crystal	space group	case	functional	result
tetragonal BiCuOTe (bismuth copper oxytelluride)	#129	(1 0 2)-oriented surface	BEEF-vdW, on RPBE's structures	energy of adsorption E_ad of hydrogen at the BEEF-vdW level 0.07 eV; CH3 adsorption energy (BEEF-vdW) 0.37 eV; BEEF-vdW adsorption energy of H relative to that of CH3 -0.29 eV
orthorhombic perovskite gadolinium orthogallate	-	-	HSE06 (on a learned potential's structures, which DFT didn't relax again where its forces were small, with any size correction from that potential's own relaxations, and in HSE06's lattice)	copper interstitial migration energy along the most favorable pathway (HSE06) 0.683 eV